Simulation summary

Formula & Case & Theory & Remark & Result \\
\hline
amorphous gallium zinc oxide with an atomic Ga:Zn ratio of 1:1 & no defects introduced & LAK on r²SCAN geometries & such values missed their lab check; a learned potential made the glass & highest average absolute ⁶⁷Zn quadrupole coupling constant C_Q of 8 quenched models 23.9 MHz; 1σ of the mean absolute ⁶⁷Zn C_Q over 8 quenched samples 1.2 MHz; average magnitude of the ⁷¹Ga quadrupole coupling constant C_Q, mean of 8 quenched samples 15.8 MHz; gallium-71 mean absolute C_Q (min of 8 quenched samples) 14.0 MHz; gallium-71 mean absolute C_Q (max of 8 quenched samples) 16.9 MHz; 1σ spread in mean magnitude of C_Q for ⁷¹Ga between 8 independently quenched samples 1.0 MHz \\
amorphous indium zinc oxide with an atomic In:Zn ratio of 1:2 & 48 Zn atoms, defect-free, melt-quenched sample 6 & LAK on r²SCAN geometries & such values missed their lab check; a learned potential made the glass & mean absolute ⁶⁷Zn quadrupolar coupling constant C_Q over all sites 19.6 MHz; mean abs(C_Q) of ⁶⁷Zn (42 sites, Zn–O CN = 4) 20.2 MHz; mean abs(C_Q) of ⁶⁷Zn (6 sites, Zn–O CN = 5) 15.4 MHz \\
amorphous gallium zinc oxide with an atomic Ga:Zn ratio of 1:2 & no defects introduced & r²SCAN with semicore states & such values missed their lab check; a learned potential made the glass & highest average absolute ⁶⁷Zn quadrupole coupling constant C_Q of 7 quenched models 26.7 MHz; 1σ of the mean absolute ⁶⁷Zn C_Q over 7 quenched samples 2.0 MHz; average magnitude of the ⁷¹Ga quadrupole coupling constant C_Q, mean of 7 quenched samples 16.6 MHz; gallium-71 mean absolute C_Q (min of 7 quenched samples) 15.4 MHz; gallium-71 mean absolute C_Q (max of 7 quenched samples) 18.5 MHz; 1σ spread in mean magnitude of C_Q for ⁷¹Ga between 7 independently quenched samples 1.1 MHz \\